At the LDA level, PdNiAl3 (space group P3m1) shows a density of states within about 0.2 eV of the Fermi level of 0.245 states/eV per atom, a shear modulus (Hill average) of 81.02 GPa, a Young's modulus (Hill average) of 205.8 GPa, an elastic constant C11 of 244.4 GPa, an elastic constant C12 of 101.4 GPa and an elastic constant C13 of 89.94 GPa.